First-principles data

r²SCAN, of the electrons alone, at long wavelengths predicts that Hg₂SiTe₄ [I-4, no. 82] has a birefringence of 0.146 and a refractive index of 3.373.

PBEsol predicts that L21 GaFeCo₂ has a phonon-limited resistivity at 300 K along the best direction of 6.09 μΩ cm, a mean spin polarisation of a current that phonons alone scatter of 89 %, a size of the mean spin polarisation of a current that phonons alone scatter of 89 % and a largest spin polarisation along any direction of a current that phonons alone scatter of 89 %.